First-principles data

At the HSE06 hybrid DFT level, Hf₅O₇F₆ [Pmma] shows an electronic permittivity of 3.14, a lowest optical vibration at Γ of 31 cm⁻¹ and a highest vibration at Γ, with the longitudinal shift of 896 cm⁻¹.
According to r2SCAN+rVV10, BiTh2AsN2 [Amm2] has a net magnetic moment of 0.00 μB per atom.
At the r2SCAN meta-GGA level, AuBiAs₆P₈ [Pnma] shows a formation energy of 0.00 eV per atom.
At the DFT (PBE) level, BaGaPbH [P3m1] shows a computed band gap of 0.00 eV.